Computed values

Within PBE+D3(BJ), GeSSe in P-3m1 (+1.5% biaxial strain in the (0001) plane, other dimensions held) is found to have an electronic density of states near the Fermi level (within about 0.2 eV) of 0.196 states/eV per atom, a strain energy of 4.203 meV atom⁻¹ and a half-trace of the in-plane stress tensor (compression negative) of 2.413 GPa. Within DFT-PBE, AgMo5 in P2/m (-1% uniaxial strain along [001]) is found to have an electronic density of states near the Fermi level (within about 0.2 eV) of 0.635 states/eV per atom, a strain energy of 0.830 meV atom⁻¹ and a stress along the uniaxial loading direction (positive for tension) of -1.591 GPa. ZnCTe2 in R3m was studied in DFT (LDA), where its electronic density of states near the Fermi level (within about 0.2 eV) equals 0.343 states/eV per atom and its average band velocity magnitude at EF equals 4.469 10⁵ m/s. Within rSCAN, OsNbLi2S6 in R-3 is found to have an electronic density of states near the Fermi level (within about 0.2 eV) of 0.679 states/eV per atom. Within DFT (r2SCAN), ZnSnO2 in P3m1 (at 12 GPa) is found to have an electronic density of states near the Fermi level (within about 0.2 eV) of 0.154 states/eV per atom, an average band velocity magnitude at EF of 4.706 10⁵ m/s and an enthalpy relative to the R-3m phase of -48.68 meV atom⁻¹. Within DFT-PBEsol, IrCu5MoW in Amm2 is found to have an electronic density of states near the Fermi level (within about 0.2 eV) of 0.622 states/eV per atom. Al2Ti in Fm-3m was studied in DFT (r2SCAN) (remark: doubtful), where its electronic density of states near the Fermi level (within about 0.2 eV) equals 0.632 states/eV per atom. Within DFT-PBEsol, ScN in Fm-3m (on the lattice of TiN) is found to have an electronic density of states near the Fermi level (within about 0.2 eV) of 0.046 states/eV per atom, a Voigt–Reuss–Hill shear modulus of 245.0 GPa, a modulus of elasticity (Hill average) of 615.5 GPa, an elastic constant C11 of 905.4 GPa, an elastic constant C12 of 178.5 GPa and an elastic constant C44 of 187.2 GPa. ordered Ta0.5Nb0.5C in P3m1 (on the lattice of TaNbN2) was studied in DFT-PBE, where its electronic density of states near the Fermi level (within about 0.2 eV) equals 0.685 states/eV per atom. Al2CuCo in P4/mmm was studied in DFT (LDA), where its electronic density of states near the Fermi level (within about 0.2 eV) equals 0.472 states/eV per atom, its average band velocity magnitude at EF equals 4.622 10⁵ m/s and its maximum atom-resolved spin moment equals 0.000 μB. MnCo in Pm-3m was studied in RPBE, where its electronic density of states near the Fermi level (within about 0.2 eV) equals 0.967 states/eV per atom, its spin polarization near the Fermi level equals 80.92 % and its maximum atom-resolved spin moment equals 2.812 μB. AlGaNSb in P3m1 was studied in DFT-PBE (remark: doubtful), where its electronic density of states near the Fermi level (within about 0.2 eV) equals 0.295 states/eV per atom and its average band velocity magnitude at EF equals 7.678 10⁵ m/s. Within DFT (r2SCAN), Li2BiNbSe6 in P4/m (at 2 GPa) is found to have an electronic density of states near the Fermi level (within about 0.2 eV) of 0.281 states/eV per atom. Within DFT-PBEsol, AuCuSn2 in P-3m1 (+3% uniaxial strain along [0001]) is found to have an electronic density of states near the Fermi level (within about 0.2 eV) of 0.334 states/eV per atom, an average band velocity magnitude at EF of 11.04 10⁵ m/s and a stress along the uniaxial loading direction (positive for tension) of 3.581 GPa. SnGePb4 in P3m1 (at 1 GPa) was studied in DFT-PBE, where its electronic density of states near the Fermi level (within about 0.2 eV) equals 0.207 states/eV per atom. BaSb2 in C2/m was studied in SCAN (remark: doubtful), where its electronic density of states near the Fermi level (within about 0.2 eV) equals 0.226 states/eV per atom. PbTaSe2 in P-6m2 (+6.75% shear strain between [0001] and [1-100]) was studied in DFT (LDA), where its electronic density of states near the Fermi level (within about 0.2 eV) equals 0.444 states/eV per atom and its average band velocity magnitude at EF equals 4.784 10⁵ m/s. Mg in C2/m was studied in DFT (LDA) (remark: doubtful), where its electronic density of states near the Fermi level (within about 0.2 eV) equals 0.451 states/eV per atom and its average band velocity magnitude at EF equals 9.101 10⁵ m/s. Within TPSS, TaAgP2 in R-3m is found to have an electronic density of states near the Fermi level (within about 0.2 eV) of 0.344 states/eV per atom and an average band velocity magnitude at EF of 3.983 10⁵ m/s. Within DFT (LDA), CoGe in F-43m is found to have an electronic density of states near the Fermi level (within about 0.2 eV) of 0.591 states/eV per atom, an average band velocity magnitude at EF of 5.266 10⁵ m/s and a total-energy difference E − E_P213 of 811.2 meV atom⁻¹. Within DFT-PBEsol, Os2ScY4Mg in R-3m (at 1.5 GPa) is found to have an electronic density of states near the Fermi level (within about 0.2 eV) of 0.829 states/eV per atom. TiFe2SrO6 in P4/mmm was studied in DFT (r2SCAN), where its electronic density of states near the Fermi level (within about 0.2 eV) equals 0.393 states/eV per atom, its spin polarization near the Fermi level equals 12.17 % and its maximum atom-resolved spin moment equals 3.388 μB. Mn2CoNiSb2 in R3m (at 3 GPa) was studied in DFT-PBEsol, where its electronic density of states near the Fermi level (within about 0.2 eV) equals 0.343 states/eV per atom, its spin polarization near the Fermi level equals 98.81 % and its maximum atom-resolved spin moment equals 3.358 μB. ScLa3Ge3 in P-6m2 (at 4.5 GPa) was studied in DFT-PBE (remark: doubtful), where its electronic density of states near the Fermi level (within about 0.2 eV) equals 0.379 states/eV per atom. Within DFT (r2SCAN), NaFeAs in P4/nmm (-3% biaxial strain in the (001) plane) (remark: doubtful) is found to have an electronic density of states near the Fermi level (within about 0.2 eV) of 0.318 states/eV per atom. Within DFT-PBEsol, Ni2CoGe6 in I4/mmm (+0.5% biaxial strain in the (001) plane) is found to have an electronic density of states near the Fermi level (within about 0.2 eV) of 0.390 states/eV per atom, a strain energy of 0.442 meV atom⁻¹ and a half-trace of the in-plane stress tensor (compression negative) of 0.791 GPa. Within PBE+D3(BJ), GaNaSeTe in P3m1 (on the lattice of InGaSeTe) is found to have an electronic density of states near the Fermi level (within about 0.2 eV) of 0.626 states/eV per atom. AlCr2As in P2_1 was studied in DFT-PBE, where its electronic density of states near the Fermi level (within about 0.2 eV) equals 0.864 states/eV per atom, its spin polarization near the Fermi level equals 15.57 % and its maximum atom-resolved spin moment equals 1.230 μB. W2NbCN2 in Cm (+1.5% biaxial strain in the (001) plane, other dimensions held) was studied in rev-vdW-DF2, where its electronic density of states near the Fermi level (within about 0.2 eV) equals 0.319 states/eV per atom, its strain energy equals 12.46 meV atom⁻¹ and its half-trace of the in-plane stress tensor (compression negative) equals 12.20 GPa. LiAs in P6_3/mmc was studied in DFT-PBEsol (remark: doubtful), where its electronic density of states near the Fermi level (within about 0.2 eV) equals 0.365 states/eV per atom. As measured, Fe0.5Ni0.5 (alloy, Fm-3m) has an ordered moment of 2.54 μB (single crystal, for Fe, 300 K, disordered, neutron scattering). FeNi in R-3m was studied in WC, where its electronic density of states near the Fermi level (within about 0.2 eV) equals 0.939 states/eV per atom, its average band velocity magnitude at EF equals 3.447 10⁵ m/s, its spin polarization near the Fermi level equals -40.68 % and its maximum atom-resolved spin moment equals 2.394 μB. Sr2N in R-3m was studied in DFT (r2SCAN), where its electronic density of states near the Fermi level (within about 0.2 eV) equals 0.289 states/eV per atom and its average band velocity magnitude at EF equals 5.122 10⁵ m/s.